{"formula": "gallium nitride (GaN)", "case": "Ca–Sn defect pair (CaGa–SnGa), charge +1, spin 1/2, about C1 symmetry, nucleus: N with 3 Ga at 1.95 to 1.99 Å and 1 Ca at 2.24 Å, with the most spin", "xc": "hybrid DFT (HSE06)", "smallest-magnitude principal value of the ¹⁴N hyperfine tensor [MHz]": -7.12, "intermediate-magnitude principal value of the ¹⁴N hyperfine tensor [MHz]": -7.17, "largest-magnitude principal value of the ¹⁴N hyperfine tensor [MHz]": 101, "part of the ¹⁴N hyperfine constant a_iso due to core-electron spin polarization [MHz]": -36.6}
{"formula": "h-BN", "sg": "P63/mmc, hexagonal", "case": "Mg–vacancy defect pair (MgB–VN), at the measured lattice, charge +1, spin 1/2, about Cs symmetry, nucleus: N with 2 B at 1.42 Å and 1 Mg at 1.98 Å, with the most spin, mean of 2 alike", "xc": "hybrid DFT (HSE06)", "smallest-magnitude principal value of the ¹⁴N hyperfine tensor [MHz]": 22.5, "intermediate-magnitude principal value of the ¹⁴N hyperfine tensor [MHz]": 24.0, "largest-magnitude principal value of the ¹⁴N hyperfine tensor [MHz]": 86.9, "part of the ¹⁴N hyperfine constant a_iso due to core-electron spin polarization [MHz]": -20.8}
{"formula": "β-Si3N4", "sg": "P63/m, hexagonal", "case": "Os incorporated on the Si sublattice (OsSi), charge +1, spin 1/2, about Cs symmetry, nucleus: N with 2 Si at 1.73 to 1.75 Å and 1 Os at 1.88 Å, 1.88 Å from the atom with the most spin, mean of 2 alike", "xc": "hybrid DFT (HSE06)", "smallest-magnitude principal value of the ¹⁴N hyperfine tensor [MHz]": -4.20, "intermediate-magnitude principal value of the ¹⁴N hyperfine tensor [MHz]": -4.51, "largest-magnitude principal value of the ¹⁴N hyperfine tensor [MHz]": 21.9, "part of the ¹⁴N hyperfine constant a_iso due to core-electron spin polarization [MHz]": -8.09}
{"formula": "aluminum nitride (AlN)", "case": "Li–O defect pair (LiAl–ON), charge +1, spin 1, about Cs symmetry, nucleus: N with 3 Al at 1.86 Å and 1 Li at 1.98 Å, 3.28 Å from the atom with the most spin", "xc": "hybrid DFT (HSE06)", "smallest-magnitude principal value of the ¹⁴N hyperfine tensor [MHz]": 1.62, "intermediate-magnitude principal value of the ¹⁴N hyperfine tensor [MHz]": 2.89, "largest-magnitude principal value of the ¹⁴N hyperfine tensor [MHz]": 11.0, "part of the ¹⁴N hyperfine constant a_iso due to core-electron spin polarization [MHz]": -3.39}